Computed values

With DFT (r2SCAN), we obtain for Si dangling bond (Ge, O, Si back bonds) near the interface in HfO2/SiO2/Si0.75Ge0.25(001) strained to match Si (depth 0.6 Å in Si0.75Ge0.25 from interface 1, upper Si0.75Ge0.25(001)/SiO2 interface) (remark: one site in one model; one charge is only metastable; the same calculation in HSE06 failed its lab check on Si and SiC) a transition level above valence band of Si0.75Ge0.25 (0/-1) of 0.88 eV.

Calculations on interstitial hydrogen near the interface of SiO2 with Si0.75Ge0.25(001) pseudomorphically strained to Si (amorphous SiO2 layer, 5.6 Å away from interface 1, bonded to 1 oxygen when the charge is +1 and to 1 silicon when it is -1) with HISS (remark: one site in one model; a metastable level in HSE06; its depth differs with its charge; the same calculation in HSE06 missed its lab check) yield a transition level above valence band of Si0.75Ge0.25 (0/-1) of 0.40 eV.

With HISS, we obtain for a Si vacancy close to the interface of a Si0.75Ge0.25 epilayer pseudomorphically strained to Si(001) (2.1-Å depth into Si0.75Ge0.25 relative to interface 1, bonded to 4 Si atoms) (remark: one site in one model; one charge is only metastable; a nearby site is lower; a lower state of another sort isn't counted; the same calculation in HSE06 missed its lab check) a transition level above valence band of Si0.75Ge0.25 (+2/+1) of -0.15 eV.